Relaxed structures from a DFT study of these cases:
- an O vacancy with added F near the interface of amorphous HfO2 on amorphous SiO2
- an O vacancy near the interface of amorphous HfO2 on amorphous SiO2

They can include metastable forms and reference structures, such as a clean host or a free molecule. Learned potentials proposed many of the starting structures, and made any amorphous part.

A periodic cell (FHf40O149Si35, charge +1), relaxed in r2SCAN:
225
Lattice="11 0 0 0 11 0 0 0 24.3671" pbc="T T T"
O 7.024 3.686 0.125
Si 7.981 2.365 0.223
Hf 8.042 7.35 0.166
Hf 3.318 10.764 0.216
O 1.22 3.258 0.578
O 0.81 8.721 0.597
O 7.003 1.246 0.945
Hf 4.34 7.607 0.888
O 9.307 2.787 1.101
Hf 10.606 4.602 1.157
O 6.254 8.024 1.246
O 1.642 0.267 1.277
O 9.033 8.7 1.426
Hf 10.822 10.402 1.406
O 8.731 5.801 1.474
Hf 7.252 10.073 1.486
O 3.979 0.891 1.875
O 3.443 9.276 1.871
O 9 0.135 1.997
Hf 2.222 2.093 2.088
O 0.652 5.862 2.296
O 4.157 3.375 2.514
O 3.448 6.701 2.454
Hf 5.65 1.952 2.69
O 0.158 1.355 2.934
O 5.827 10.787 2.929
O 7.376 3.001 2.986
O 0.203 9.131 3.024
Hf 9.242 1.868 3.124
O 9.819 4.112 3.243
Hf 7.914 4.958 3.189
Hf 1.634 7.626 3.201
O 7.547 9.15 3.329
O 1.499 3.441 3.423
Hf 9.335 8.289 3.437
Hf 3.72 10.451 3.496
Hf 4.018 5.089 3.647
O 5.99 5.493 3.62
O 2.549 1.007 3.95
Hf 0.391 4.972 4.34
O 8.345 6.658 4.305
O 8.186 0.588 4.394
O 10.928 7.095 4.426
O 2.774 8.739 4.457
O 5.367 1.68 4.629
O 2.198 5.974 4.574
Hf 6.665 10.121 4.852
Hf 1.131 1.958 5.04
O 10.011 2.314 5.187
O 4.671 10.191 5.229
O 3.893 3.885 5.3
O 6.145 8.183 5.443
O 9.301 9.093 5.355
O 7.658 4.418 5.453
O 4.483 6.301 5.54
Hf 6.557 6.224 5.661
O 0.304 0.159 5.808
O 1.295 3.874 5.83
Hf 9.223 0.301 6.101
O 10.187 5.285 6.058
Hf 4.135 8.375 6.107
Hf 9.889 7.304 6.236
Hf 4.441 2.197 6.319
Hf 2.779 5.175 6.548
Hf 9.096 3.597 6.566
O 2.429 1.646 6.663
O 7.319 10.604 6.713
O 8.073 6.804 7.023
O 8.361 1.822 7.125
O 0.485 8.097 7.152
O 2.758 9.722 7.409
Hf 0.807 10.126 7.416
O 4.914 0.551 7.511
O 3.229 7.029 7.47
O 5.918 2.888 7.556
O 3.438 3.727 7.909
O 5.107 8.784 7.886
O 9.793 10.422 7.902
O 0.004 3.063 7.997
O 1.259 5.579 7.963
O 5.853 5.791 8.007
Hf 6.784 0.955 8.184
O 8.743 4.177 8.548
Hf 1.855 2.298 8.571
Hf 1.727 7.446 8.778
O 0.896 0.534 8.912
Hf 7.819 6.078 8.893
Hf 4.049 10.346 8.934
Hf 5.119 4.03 9.154
Hf 10.906 4.661 9.198
O 9.809 6.516 9.202
Hf 4.933 7.375 9.282
O 3.422 1.31 9.48
O 8.482 1.217 9.613
O 0.493 8.984 9.576
O 6.145 10.482 9.608
O 6.989 7.645 9.742
O 3.239 8.487 9.69
O 3.804 5.788 9.884
Hf 10.101 10.964 9.869
O 6.067 2.261 9.996
O 1.481 3.67 10.119
O 6.829 4.737 10.176
Hf 7.978 3.059 10.332
O 1.093 6.305 10.474
O 9.114 9.309 10.639
Hf 10.447 7.708 10.84
O 4.067 3.624 10.94
O 9.82 3.866 10.902
Hf 7.092 9.344 10.967
O 3.939 10.576 11.235
Hf 2.617 4.996 11.31
O 5.183 8.3 11.254
O 10.634 1.132 11.418
Hf 4.297 1.667 11.351
O 9.048 6.64 11.895
Si 4.221 9.274 12.145
O 7.511 10.894 12.114
O 2.58 1.862 12.375
O 8.178 2.419 12.364
Hf 10.278 2.723 12.425
O 0.37 7.984 12.543
O 5.662 1.67 12.799
Si 7.18 1.196 12.97
O 3.39 5.805 12.987
O 7.297 8.175 12.961
O 3.002 8.637 12.997
O 0.813 4.009 13.093
Si 8.451 7.051 13.312
O 5.275 9.742 13.334
Si 2.051 1.377 13.778
F 0.422 1.606 13.952
O 2.107 10.815 13.989
O 7.802 5.814 14.137
Si 0.088 7.64 14.078
Si 6.175 8.642 14.103
O 9.629 3.973 14.337
Si 4.282 6.013 14.312
O 5.344 7.279 14.32
O 9.489 7.816 14.309
Si 2.404 9.291 14.367
O 7.608 0.926 14.512
Si 0.236 4.548 14.523
O 0.405 6.125 14.544
O 5.059 4.601 14.573
O 2.721 2.218 14.947
O 1.055 8.608 14.926
Si 8.376 4.716 15.178
O 7.057 9.381 15.246
O 3.479 9.267 15.571
O 3.449 6.294 15.696
Si 7.674 10.845 15.712
O 7.183 3.787 15.753
O 0.68 3.915 15.92
Si 5.558 3.91 15.955
O 4.906 2.455 16.275
O 9.192 10.89 16.303
Si 3.362 1.998 16.42
O 9.169 5.385 16.406
O 3.064 0.489 16.86
O 0.263 1.455 16.879
O 6.754 0.294 16.952
Si 3.364 9.925 17.05
Si 0.875 2.944 17.206
O 5.04 4.843 17.188
Si 4.181 6.233 17.154
O 2.479 2.899 17.438
O 5.295 7.389 17.377
Si 9.982 0.656 17.508
O 4.734 9.869 17.824
Si 8.918 5.714 17.977
O 2.338 9.072 17.953
O 7.59 6.56 18.096
Si 6.177 10.41 18.164
O 9.114 1.81 18.28
O 3.081 6.496 18.308
O 0.135 3.468 18.545
O 10.167 6.553 18.526
Si 6.436 7.558 18.52
O 7.04 9.067 18.461
O 10.382 10.584 18.649
O 8.679 4.346 18.79
Si 2.582 7.877 19.038
Si 9.649 3.107 19.117
O 6.042 0.329 19.456
O 1.201 7.586 19.752
Si 10.661 7.219 19.91
O 5.909 7.164 20.002
O 3.631 8.365 20.184
Si 9.891 10.194 20.153
O 9.858 8.585 20.259
O 8.42 10.768 20.467
Si 7.02 0.527 20.703
O 9.651 2.88 20.726
O 7.19 2.113 20.851
O 10.476 6.146 21.114
Si 4.731 7.546 21.059
O 10.904 10.88 21.212
Si 8.341 2.867 21.689
O 3.972 6.246 21.654
O 6.295 10.945 22.012
O 7.809 4.34 22.067
O 5.413 8.466 22.229
O 0.972 1.872 22.615
O 1.016 7.513 22.638
Si 0.417 0.333 22.669
O 5.196 4.208 22.7
Si 10.662 6.563 22.675
O 2.587 4.111 22.767
Si 3.873 5.139 22.857
Si 6.134 9.704 23.002
O 1.72 10.286 22.981
O 8.53 2.04 23.084
Si 6.671 4.629 23.201
O 9.409 7.42 23.155
Si 1.977 2.799 23.511
O 6.737 6.162 23.619
Si 1.585 8.679 23.57
O 10.792 5.316 23.709
O 3.186 8.62 23.843
O 7.508 9.328 23.779
O 10.434 0.029 23.885
O 3.112 1.784 24.075
O 3.903 5.943 24.25
O 5.267 10.232 24.29

A periodic cell (FHf40O149Si35, net moment 1 μB), relaxed in r2SCAN:
225
Lattice="11 0 0 0 11 0 0 0 24.3671" pbc="T T T"
O 7.018 3.698 0.106
Si 7.973 2.376 0.217
Hf 8.045 7.352 0.183
Hf 3.321 10.784 0.206
O 1.231 3.258 0.573
O 0.799 8.746 0.595
O 6.992 1.259 0.933
Hf 4.337 7.629 0.895
O 9.3 2.799 1.091
O 1.648 0.284 1.246
Hf 10.602 4.609 1.167
O 6.255 8.021 1.253
O 9.027 8.708 1.436
Hf 10.82 10.435 1.422
O 8.735 5.802 1.474
Hf 7.25 10.082 1.497
O 3.975 0.91 1.867
O 3.443 9.293 1.872
O 8.984 0.15 1.993
Hf 2.21 2.098 2.097
O 0.657 5.868 2.297
O 4.15 3.392 2.516
O 3.448 6.72 2.454
Hf 5.643 1.969 2.695
O 0.146 1.339 2.877
O 5.825 10.804 2.929
O 7.375 3.011 2.976
O 0.206 9.15 3.024
Hf 9.241 1.88 3.128
O 9.823 4.121 3.241
Hf 7.913 4.97 3.212
Hf 1.636 7.641 3.213
O 7.548 9.171 3.34
O 1.476 3.432 3.426
Hf 9.337 8.307 3.453
Hf 3.724 10.463 3.5
O 5.994 5.517 3.615
Hf 4.03 5.109 3.656
O 2.53 1.005 3.939
Hf 0.402 4.987 4.347
O 8.355 6.678 4.305
O 8.193 0.604 4.395
O 10.939 7.114 4.43
O 2.778 8.755 4.457
O 5.361 1.694 4.628
O 2.209 5.987 4.571
Hf 6.666 10.143 4.869
Hf 1.144 1.975 5.061
O 10.031 2.322 5.167
O 4.673 10.205 5.231
O 3.904 3.898 5.292
O 7.669 4.439 5.424
O 6.154 8.197 5.443
O 9.308 9.103 5.363
O 4.494 6.313 5.548
Hf 6.571 6.243 5.692
O 0.312 0.172 5.792
O 1.316 3.895 5.829
O 10.198 5.304 6.047
Hf 9.225 0.311 6.114
Hf 4.145 8.389 6.122
Hf 4.458 2.223 6.341
Hf 9.9 7.319 6.257
Hf 9.106 3.614 6.556
Hf 2.807 5.185 6.57
O 2.444 1.658 6.655
O 7.323 10.632 6.717
O 8.083 6.826 7.029
O 8.379 1.84 7.123
O 0.503 8.124 7.15
O 2.776 9.725 7.402
Hf 0.828 10.153 7.402
O 4.922 0.576 7.512
O 3.258 7.038 7.487
O 5.946 2.912 7.555
O 3.474 3.731 7.908
O 1.278 5.612 7.939
O 5.122 8.791 7.881
O 9.816 10.416 7.89
O 0.014 3.062 7.966
O 5.882 5.805 8.005
Hf 6.791 1.012 8.216
O 8.768 4.228 8.475
Hf 1.867 2.319 8.575
Hf 1.737 7.472 8.775
O 0.909 0.547 8.895
Hf 7.828 6.075 8.916
Hf 4.069 10.362 8.937
Hf 5.183 4.021 9.205
Hf 10.897 4.681 9.161
O 9.826 6.56 9.169
Hf 4.943 7.382 9.289
O 3.406 1.303 9.476
O 8.487 1.163 9.6
O 0.496 9.006 9.595
O 6.145 10.48 9.593
O 3.253 8.506 9.689
O 6.991 7.657 9.75
O 3.836 5.795 9.905
Hf 10.137 10.953 9.875
O 6.024 2.224 10.016
O 1.498 3.7 10.074
O 6.877 4.728 10.187
Hf 8.096 3.006 10.359
O 1.111 6.332 10.449
O 9.125 9.326 10.675
Hf 10.446 7.706 10.834
O 9.87 4.021 10.861
O 4.062 3.636 10.955
Hf 7.099 9.369 10.96
O 3.949 10.588 11.235
Hf 4.299 1.678 11.35
Hf 2.6 4.999 11.305
O 5.19 8.319 11.27
O 10.607 1.17 11.38
O 9.012 6.675 11.881
O 7.423 10.916 12.133
Si 4.219 9.291 12.151
O 2.547 1.873 12.34
Hf 10.168 2.771 12.385
O 8.062 2.443 12.455
O 0.374 7.933 12.543
O 5.567 1.655 12.877
Si 7.099 1.212 13.014
O 3.365 5.824 12.988
O 7.279 8.207 12.98
O 2.976 8.662 12.978
O 0.793 4.058 13.056
Si 8.429 7.075 13.305
O 5.235 9.749 13.376
Si 1.997 1.399 13.736
F 0.377 1.636 13.913
O 2.056 10.837 13.975
O 7.775 5.842 14.135
Si 0.078 7.629 14.082
Si 6.149 8.649 14.12
O 9.605 4.009 14.323
Si 4.256 6.023 14.308
O 5.325 7.28 14.33
O 9.479 7.824 14.301
Si 2.371 9.316 14.343
Si 0.223 4.553 14.492
O 7.539 0.904 14.55
O 5.032 4.609 14.567
O 0.392 6.131 14.595
O 2.684 2.218 14.918
O 1.031 8.625 14.914
Si 8.355 4.738 15.165
O 7.018 9.364 15.291
O 3.444 9.279 15.554
O 7.163 3.805 15.745
O 3.429 6.298 15.699
Si 7.64 10.831 15.739
O 0.644 3.897 15.894
Si 5.537 3.914 15.94
O 4.882 2.458 16.251
O 9.169 10.87 16.311
Si 3.335 2.002 16.383
O 9.136 5.405 16.404
O 3.048 0.497 16.849
O 0.244 1.441 16.873
O 6.753 0.293 17.002
Si 3.341 9.932 17.031
Si 0.853 2.936 17.179
O 5.018 4.838 17.184
Si 4.162 6.23 17.152
O 2.457 2.901 17.41
O 5.28 7.38 17.385
Si 9.963 0.646 17.503
O 4.713 9.866 17.804
O 2.32 9.079 17.944
Si 8.903 5.716 17.977
O 7.577 6.56 18.127
Si 6.145 10.402 18.188
O 9.098 1.804 18.275
O 3.064 6.501 18.309
O 0.12 3.461 18.525
O 10.153 6.551 18.535
Si 6.413 7.548 18.536
O 7.005 9.059 18.495
O 10.367 10.583 18.654
O 8.667 4.341 18.78
Si 2.567 7.888 19.03
Si 9.637 3.102 19.104
O 5.989 0.304 19.493
O 1.186 7.6 19.749
Si 10.648 7.223 19.916
O 5.88 7.145 20.012
O 3.618 8.379 20.175
Si 9.872 10.198 20.157
O 9.843 8.588 20.264
O 8.394 10.765 20.458
Si 6.999 0.526 20.713
O 9.639 2.879 20.714
O 7.178 2.114 20.837
O 10.474 6.154 21.123
Si 4.708 7.559 21.062
O 10.876 10.893 21.218
Si 8.329 2.87 21.677
O 3.938 6.271 21.663
O 7.796 4.346 22.045
O 6.298 10.965 22.042
O 5.404 8.488 22.217
O 0.962 1.884 22.609
O 1.015 7.522 22.645
Si 0.404 0.345 22.672
O 5.19 4.235 22.685
Si 10.663 6.57 22.687
O 2.581 4.124 22.767
Si 3.862 5.157 22.862
Si 6.135 9.707 23.013
O 1.707 10.296 22.967
O 8.519 2.05 23.073
Si 6.668 4.646 23.187
O 9.409 7.427 23.165
Si 1.98 2.803 23.504
O 6.745 6.178 23.602
Si 1.576 8.696 23.574
O 10.794 5.32 23.713
O 3.179 8.636 23.841
O 7.508 9.325 23.781
O 10.426 0.048 23.892
O 3.13 1.781 24.021
O 3.905 5.958 24.255
O 5.269 10.22 24.305

A periodic cell (FHf40O149Si35, charge +1), relaxed in HSE06:
225
Lattice="11 0 0 0 11 0 0 0 24.3671" pbc="T T T"
O 7 3.687 0.091
Hf 8.027 7.36 0.143
Si 7.969 2.382 0.199
Hf 3.291 10.762 0.224
O 0.769 8.713 0.511
O 1.176 3.265 0.559
O 7.011 1.262 0.947
Hf 4.33 7.612 0.888
O 9.29 2.817 1.077
Hf 10.595 4.636 1.141
O 6.242 8.033 1.234
O 1.603 0.257 1.278
Hf 10.799 10.348 1.31
O 9.021 8.717 1.408
O 8.725 5.822 1.465
Hf 7.258 10.088 1.486
O 3.965 0.897 1.866
O 3.42 9.28 1.866
O 9.034 0.151 1.967
Hf 2.208 2.102 2.06
O 0.655 5.881 2.291
O 4.186 3.388 2.511
O 3.448 6.713 2.464
Hf 5.653 1.96 2.676
O 5.818 10.801 2.917
O 0.189 1.475 2.956
O 7.379 3.016 2.968
O 0.21 9.12 2.967
Hf 9.253 1.891 3.091
O 9.825 4.138 3.222
Hf 7.906 4.966 3.173
Hf 1.643 7.634 3.212
O 7.561 9.189 3.324
O 1.568 3.499 3.404
Hf 9.344 8.312 3.427
Hf 3.707 10.464 3.487
Hf 4.018 5.089 3.647
O 5.988 5.526 3.594
O 2.551 1.026 3.919
Hf 0.407 4.995 4.317
O 8.339 6.685 4.29
O 8.201 0.611 4.367
O 10.93 7.111 4.413
O 2.76 8.768 4.459
O 5.4 1.69 4.627
O 2.212 5.993 4.59
Hf 6.657 10.165 4.84
Hf 1.124 1.994 4.977
O 10.002 2.343 5.175
O 4.663 10.209 5.213
O 3.928 3.91 5.321
O 9.324 9.095 5.335
O 7.636 4.447 5.403
O 6.149 8.229 5.427
O 4.51 6.321 5.551
Hf 6.576 6.282 5.612
O 0.301 0.197 5.734
O 1.307 3.885 5.816
O 10.195 5.296 6.015
Hf 9.218 0.361 6.086
Hf 4.131 8.394 6.108
Hf 9.867 7.308 6.223
Hf 4.493 2.215 6.317
Hf 9.059 3.643 6.525
O 2.47 1.651 6.602
Hf 2.794 5.179 6.556
O 7.318 10.673 6.691
O 8.062 6.794 7.027
O 0.483 8.073 7.138
O 8.398 1.854 7.163
Hf 0.82 10.113 7.288
O 2.768 9.715 7.373
O 4.915 0.585 7.533
O 3.214 7.031 7.461
O 5.949 2.897 7.597
O 9.814 10.374 7.814
O 3.457 3.719 7.937
O 5.102 8.787 7.871
O 0.07 3.057 8.032
O 1.289 5.549 7.996
O 5.852 5.783 8.101
Hf 6.799 0.979 8.222
Hf 1.888 2.267 8.447
O 8.86 4.297 8.436
O 0.916 0.501 8.761
Hf 1.711 7.454 8.77
Hf 7.82 6.05 8.921
Hf 4.043 10.351 8.93
Hf 5.162 4.024 9.211
Hf 10.858 4.678 9.171
O 9.825 6.542 9.215
Hf 4.954 7.402 9.289
O 3.362 1.29 9.495
O 0.461 8.974 9.592
O 6.119 10.465 9.589
O 8.46 1.144 9.66
O 3.227 8.495 9.666
O 6.976 7.632 9.769
Hf 10.129 10.857 9.784
O 3.868 5.808 9.932
O 5.995 2.214 10.064
O 6.931 4.622 10.166
O 1.428 3.58 10.289
O 1.111 6.281 10.462
Hf 8 2.911 10.598
O 9.105 9.301 10.671
O 9.878 3.736 10.855
Hf 10.43 7.689 10.87
O 4.015 3.641 10.991
Hf 7.085 9.364 10.981
O 10.765 0.959 11.284
Hf 4.269 1.674 11.342
O 5.163 8.347 11.264
O 3.911 10.596 11.264
Hf 2.691 5.128 11.376
Hf 0.334 2.72 11.787
O 8.976 6.646 11.851
Si 4.205 9.3 12.179
O 7.339 10.891 12.167
O 2.378 1.884 12.333
O 7.858 2.436 12.455
O 0.385 7.815 12.563
O 5.438 1.563 12.911
O 3.467 5.883 13.018
O 7.266 8.193 12.961
O 2.952 8.663 12.981
Si 7.002 1.184 13.059
O 0.935 4.163 13.132
Si 8.396 7.032 13.283
O 5.215 9.72 13.409
Si 2.002 1.363 13.81
F 0.406 1.718 13.838
O 2.03 10.812 13.973
O 7.721 5.818 14.098
Si 0.057 7.578 14.11
Si 6.174 8.648 14.134
O 9.457 7.773 14.266
O 9.612 4.089 14.388
Si 4.319 6.031 14.381
O 5.372 7.283 14.393
Si 2.336 9.286 14.354
Si 0.185 4.547 14.543
O 7.445 0.903 14.584
O 5.043 4.596 14.615
O 0.409 6.123 14.687
O 2.775 2.171 14.919
O 0.977 8.634 14.902
Si 8.353 4.774 15.17
O 7.058 9.361 15.283
O 3.396 9.259 15.562
Si 7.66 10.827 15.747
O 7.185 3.823 15.778
O 3.48 6.302 15.754
O 0.671 3.852 15.908
Si 5.572 3.901 15.986
O 4.936 2.433 16.274
O 9.207 10.893 16.25
Si 3.398 1.978 16.412
O 9.035 5.557 16.401
O 3.102 0.479 16.872
O 0.303 1.402 16.867
O 6.818 0.245 17.049
Si 3.358 9.91 17.041
Si 0.895 2.899 17.19
O 5.017 4.792 17.233
Si 4.206 6.206 17.211
O 2.501 2.88 17.405
O 5.368 7.304 17.442
Si 9.999 0.626 17.469
O 4.764 9.794 17.738
Si 8.93 5.725 17.996
O 2.344 9.088 17.98
Si 6.164 10.352 18.201
O 9.153 1.777 18.258
O 3.107 6.517 18.353
O 7.636 6.532 18.377
O 10.217 6.531 18.51
O 0.19 3.395 18.556
Si 6.441 7.516 18.635
O 7.017 9.027 18.563
O 10.362 10.537 18.605
O 8.746 4.301 18.712
Si 9.687 3.068 19.091
Si 2.582 7.895 19.061
O 5.966 0.265 19.493
O 1.2 7.596 19.761
Si 10.662 7.217 19.895
O 5.852 7.144 20.091
Si 9.876 10.182 20.114
O 3.606 8.4 20.223
O 9.851 8.577 20.243
O 8.406 10.762 20.435
Si 7 0.502 20.69
O 9.632 2.865 20.703
O 7.172 2.088 20.82
O 10.459 6.153 21.103
Si 4.677 7.566 21.112
O 10.901 10.884 21.155
Si 8.316 2.854 21.653
O 3.896 6.281 21.703
O 7.774 4.323 22.025
O 6.307 10.944 22.023
O 5.373 8.48 22.277
Si 0.423 0.335 22.606
O 0.985 1.87 22.577
O 1.014 7.518 22.588
O 5.173 4.233 22.675
Si 10.652 6.583 22.654
O 2.572 4.114 22.782
Si 3.848 5.149 22.874
O 1.724 10.29 22.936
Si 6.112 9.719 23.017
O 8.506 2.05 23.062
O 9.405 7.441 23.146
Si 6.656 4.631 23.165
Si 1.946 2.805 23.506
Si 1.58 8.684 23.511
O 6.749 6.157 23.593
O 10.786 5.351 23.7
O 10.435 0.033 23.815
O 3.165 8.625 23.847
O 7.486 9.34 23.79
O 3.063 1.8 24.119
O 3.906 5.934 24.276
O 5.243 10.262 24.291

A periodic cell (FHf40O149Si35, net moment 1 μB), relaxed in HSE06:
225
Lattice="11 0 0 0 11 0 0 0 24.3671" pbc="T T T"
O 7.028 3.712 0.059
Si 7.975 2.393 0.184
Hf 8.036 7.372 0.153
Hf 3.334 10.789 0.223
O 1.208 3.278 0.564
O 0.808 8.768 0.584
O 7.007 1.283 0.919
Hf 4.33 7.618 0.902
O 9.288 2.827 1.075
Hf 10.59 4.629 1.151
O 6.243 8.027 1.21
O 1.664 0.271 1.271
O 9.015 8.732 1.405
Hf 10.825 10.448 1.402
O 8.723 5.844 1.491
Hf 7.249 10.108 1.475
O 3.977 0.927 1.883
O 3.482 9.311 1.867
O 8.987 0.16 1.972
Hf 2.203 2.105 2.086
O 0.658 5.866 2.29
O 4.144 3.408 2.545
O 3.436 6.724 2.468
Hf 5.63 1.982 2.729
O 0.135 1.365 2.838
O 5.827 10.827 2.934
O 7.364 3.03 2.973
O 0.186 9.146 2.998
Hf 9.233 1.893 3.095
O 9.81 4.135 3.221
Hf 7.902 4.979 3.209
Hf 1.617 7.64 3.217
O 7.524 9.162 3.298
O 1.473 3.436 3.429
Hf 9.319 8.308 3.407
Hf 3.712 10.478 3.499
O 5.982 5.528 3.628
Hf 4.011 5.117 3.685
O 2.512 1.018 3.93
Hf 0.393 4.992 4.328
O 8.334 6.69 4.319
O 8.17 0.615 4.361
O 10.909 7.115 4.391
O 2.749 8.772 4.448
O 2.192 5.997 4.585
O 5.311 1.709 4.652
Hf 6.66 10.125 4.842
Hf 1.137 1.989 5.054
O 10.013 2.333 5.151
O 4.67 10.182 5.211
O 3.882 3.906 5.332
O 9.269 9.108 5.307
O 7.65 4.446 5.42
O 6.139 8.195 5.439
O 4.484 6.309 5.565
O 0.275 0.182 5.706
Hf 6.557 6.253 5.671
O 1.287 3.909 5.827
O 10.179 5.315 6.01
Hf 9.197 0.349 6.076
Hf 4.118 8.38 6.121
Hf 9.835 7.321 6.202
Hf 4.412 2.218 6.381
Hf 9.091 3.629 6.543
Hf 2.769 5.166 6.597
O 2.406 1.642 6.665
O 7.299 10.664 6.688
O 8.055 6.813 7.045
O 8.37 1.855 7.133
O 0.449 8.083 7.118
Hf 0.8 10.121 7.272
O 2.745 9.672 7.378
O 4.893 0.555 7.517
O 3.219 7.016 7.493
O 5.906 2.881 7.624
O 9.791 10.36 7.78
O 5.091 8.771 7.873
O 0.034 3.089 7.982
O 3.433 3.719 7.954
O 1.246 5.599 7.99
O 5.844 5.771 8.075
Hf 6.774 0.98 8.209
O 8.829 4.301 8.425
Hf 1.799 2.274 8.636
O 0.879 0.448 8.771
Hf 1.689 7.489 8.764
Hf 7.796 6.041 8.926
Hf 4.03 10.34 8.93
Hf 10.834 4.701 9.164
Hf 5.128 4.016 9.252
O 9.783 6.531 9.264
Hf 4.923 7.381 9.298
O 3.381 1.269 9.497
O 8.421 1.139 9.629
O 0.431 8.982 9.577
O 6.098 10.456 9.583
O 3.219 8.495 9.682
O 6.941 7.604 9.79
Hf 10.101 10.85 9.783
O 3.885 5.777 9.959
O 5.974 2.205 10.084
O 1.468 3.766 10.201
O 6.921 4.607 10.172
O 1.116 6.38 10.488
Hf 8.005 2.894 10.602
O 9.056 9.27 10.618
O 9.906 3.64 10.787
Hf 10.428 7.715 10.886
O 3.978 3.616 11.033
Hf 7.06 9.356 10.973
O 5.153 8.322 11.288
O 3.919 10.575 11.278
O 10.557 0.804 11.422
Hf 4.287 1.652 11.35
Hf 2.631 5.122 11.407
Hf 0.403 2.535 11.601
O 9.04 6.634 11.929
Si 4.209 9.287 12.199
O 7.323 10.886 12.157
O 2.381 1.771 12.315
O 7.813 2.445 12.457
O 0.34 8.025 12.582
O 5.425 1.535 12.946
O 1.003 4.139 12.946
O 3.471 5.892 13.035
O 7.292 8.188 12.985
O 2.962 8.664 13.02
Si 6.995 1.174 13.058
Si 8.429 7.043 13.338
O 5.23 9.71 13.421
Si 1.982 1.32 13.807
F 0.419 1.748 13.828
O 1.926 10.773 14.033
Si 0.068 7.601 14.1
Si 6.189 8.641 14.146
O 7.743 5.839 14.163
O 9.627 4.081 14.287
Si 0.219 4.506 14.349
O 9.475 7.78 14.344
Si 4.33 6.029 14.382
O 5.384 7.281 14.415
Si 2.336 9.27 14.394
O 0.428 6.087 14.478
O 7.471 0.887 14.577
O 5.067 4.6 14.619
O 2.821 2.111 14.885
O 1.037 8.535 14.984
Si 8.411 4.74 15.153
O 7.064 9.355 15.304
O 3.425 9.31 15.579
O 0.712 3.845 15.743
O 7.221 3.811 15.771
O 3.485 6.293 15.757
Si 7.67 10.824 15.75
Si 5.606 3.909 15.984
O 4.941 2.456 16.291
O 9.21 10.884 16.277
Si 3.4 1.993 16.399
O 9.151 5.447 16.404
O 0.287 1.444 16.82
O 3.094 0.514 16.929
O 6.821 0.262 17.042
Si 0.877 2.956 17.078
Si 3.365 9.941 17.063
O 5.071 4.822 17.23
Si 4.212 6.208 17.209
O 2.478 2.932 17.337
Si 10.008 0.662 17.462
O 5.325 7.353 17.456
O 4.763 9.839 17.775
Si 8.946 5.732 17.973
O 2.357 9.082 17.979
O 9.149 1.82 18.231
O 7.635 6.576 18.201
Si 6.175 10.381 18.208
O 3.1 6.49 18.348
O 0.145 3.489 18.425
O 10.206 6.556 18.529
Si 6.452 7.534 18.599
O 7.021 9.05 18.565
O 10.411 10.614 18.627
O 8.709 4.351 18.763
Si 9.685 3.117 19.054
Si 2.603 7.882 19.051
O 5.995 0.301 19.496
O 1.226 7.596 19.77
Si 10.682 7.239 19.905
O 5.914 7.127 20.072
Si 9.911 10.222 20.124
O 3.656 8.383 20.186
O 9.89 8.615 20.231
O 8.431 10.783 20.423
Si 7.033 0.531 20.689
O 9.678 2.887 20.668
O 7.217 2.115 20.808
O 10.482 6.187 21.121
Si 4.729 7.564 21.087
O 10.908 10.907 21.2
Si 8.367 2.879 21.635
O 3.938 6.291 21.689
O 7.817 4.348 21.997
O 6.343 10.973 22.022
O 5.404 8.51 22.235
O 1.002 1.892 22.592
O 5.207 4.246 22.646
O 1.022 7.544 22.646
Si 0.437 0.357 22.652
Si 10.664 6.606 22.679
O 2.602 4.129 22.778
Si 3.883 5.159 22.864
O 8.545 2.077 23.047
Si 6.142 9.735 23.003
O 1.736 10.309 22.963
Si 6.691 4.651 23.134
O 9.416 7.466 23.153
Si 1.981 2.82 23.512
O 6.778 6.178 23.552
Si 1.588 8.714 23.569
O 10.78 5.36 23.711
O 7.506 9.346 23.778
O 10.462 0.072 23.873
O 3.185 8.641 23.857
O 3.11 1.811 24.088
O 3.938 5.942 24.265
O 5.281 10.278 24.28
